{"compound": "Ca1 Ce1 F8 Na2", "space_group": "I-4m2, #119", "method": "r2SCAN shifted to the HSE06 gap", "no(589 nm)": 1.55, "real part of the refractive index for E ∥ c at 589 nm": 1.56}
{"compound": "Li1 Nd1 O6 Ti2", "space_group": "Pmc21, #26", "method": "r2SCAN", "elastic constant C11 [GPa]": 279, "elastic constant C12 [GPa]": 116, "elastic constant C13 [GPa]": 107, "elastic constant C22 [GPa]": 274, "elastic constant C23 [GPa]": 68.1, "elastic constant C33 [GPa]": 186}
{"compound": "HoCuSb2", "space_group": "P4/nmm", "method": "r2SCAN", "spectral reflectance R(λ) at 450 nm [%]": 47, "spectral reflectance R(λ) at 550 nm [%]": 48, "spectral reflectance R(λ) at 633 nm [%]": 49, "spectral reflectance R(λ) at 650 nm [%]": 49}
{"compound": "Eu2 Mg1 O6 Re1", "space_group": "P21/c, #14", "method": "r2SCAN", "average Bader charge of Eu [e]": 1.83, "average Bader charge of Mg [e]": 1.76, "average Bader charge of Re [e]": 2.55, "average Bader charge of O [e]": -1.33}
{"compound": "chalcopyrite AgInSe2", "space_group": "I-42d", "method": "HSE06", "theoretical bandgap [eV]": 0.93, "observed": "band gap = 1.2 eV (chalcopyrite, 298 K)"}
{"compound": "Au1 Mn1 S2", "space_group": "R-3m, #166", "method": "r2SCAN", "Mn atomic magnetic moment μ(Mn) [μB]": 3.84, "S atomic magnetic moment μ(S) [μB]": -0.06}
{"compound": "O7 Si2 Tb1 Y1", "space_group": "C2, #5", "method": "r2SCAN", "electron effective mass mn* (density of states) [m_0]": 0.54, "electron effective density of states (Nc) at 300 K [per cm³]": 1e+19, "ΔE to next CB [eV]": 0.90, "effective hole mass [m_0]": 3.2, "hole DOS mass mdh [m_0]": 4.1, "valence-band effective DOS at 300 K [per cm³]": 2.1e+20}
{"compound": "SrCoGe2", "space_group": "R-3m", "method": "r2SCAN", "spectral reflectance R(λ) at 450 nm [%]": 33, "spectral reflectance R(λ) at 550 nm [%]": 40, "spectral reflectance R(λ) at 633 nm [%]": 46, "spectral reflectance R(λ) at 650 nm [%]": 47}